Ni2B (C2/m); r²SCAN; C44: 155 GPa; C55: 132 GPa; C66: 127 GPa; C15: -0.2 GPa; C25: -9.6 GPa; C35: 32.1 GPa
SrSn3 (No. 166); r²SCAN; smallest tin–tin separation d_min: 3.01 Å; shortest Sr–Sn bond length: 3.47 Å
Ba2InGeSe5 (Cmc21); r²SCAN+rVV10; Fermi-level DOS projected onto Ba 5d orbitals (per eV per Ba atom): 0.078; Fermi-level DOS projected onto In 5s orbitals (per eV per In atom): 0.007; Fermi-level DOS projected onto In 5p orbitals (per eV per In atom): 0.012; Fermi-level DOS projected onto Ge 4s orbitals (per eV per Ge atom): 0.48; Fermi-level DOS projected onto Ge 4p orbitals (per eV per Ge atom): 0.14; Fermi-level DOS projected onto Se 4p orbitals (per eV per Se atom): 0.26
Y2Fe2Rh3B4 (No. 69); r²SCAN; yttrium electric field gradient (Vzz): 7.73 ×10²¹ V/m²; EFG asymmetry (Y): 0.98; iron electric field gradient (Vzz): -7.44 ×10²¹ V/m²; EFG asymmetry (Fe): 0.35; boron electric field gradient (Vzz): 0.73 ×10²¹ V/m²; EFG asymmetry (B): 0.73
Sc6RuIr5 (No. 65); r²SCAN; Fermi-level DOS projected onto Sc 3d orbitals (per eV per Sc atom): 0.14; Fermi-level DOS projected onto Ru 4d orbitals (per eV per Ru atom): 0.17; Fermi-level DOS projected onto Ir 5d orbitals (per eV per Ir atom): 0.13
Y4ScCu5 (No. 123); r²SCAN; Fermi-level DOS projected onto Y 4d orbitals (per eV per Y atom): 0.70; Fermi-level DOS projected onto Sc 3d orbitals (per eV per Sc atom): 0.76; Fermi-level DOS projected onto Cu 3d orbitals (per eV per Cu atom): 0.093
K2Pb3Cl8 (C2/m); r²SCAN+rVV10; electron mass parallel to the b-axis: 0.40 mₑ; electron effective mass at 5° from the c axis: 0.69 mₑ; electron effective mass at 5° from the normal to the bc plane: 1.5 mₑ
La5Sn2Ge (No. 55); r²SCAN; saturation magnetisation μ_0M_s: 0.12 T; spin polarization ratio at the Fermi level: 45 %
Sr3PdAs2 (No. 62); r²SCAN with spin–orbit coupling; spin-splitting energy ΔE (VB): 0.00 meV; linear-in-k valence-band spin-splitting parameter: 0.00 eV Å; conduction-band spin splitting: 0.00 meV; spin-splitting coefficient αCB: 0.00 eV Å
Pb3SeS2 (No. 15); HSE; computed lowest direct bandgap: 0.77 eV; computed band gap with SOC: 0.25 eV; computed smallest direct gap including spin–orbit coupling (SOC): 0.25 eV
Cs3AgO2 (No. 58); r²SCAN+rVV10; effective electron mass in the c direction: 0.65 mₑ; electron effective mass along the a axis: 0.84 mₑ; electron mass parallel to the b-axis: 3.6 mₑ
LaCu3Ga2 (No. 65); r²SCAN; colour parameter L*: 80; CIELAB red-green coordinate a*: 4; CIE b*: 6; chroma in the CIE L*a*b* colour space: 7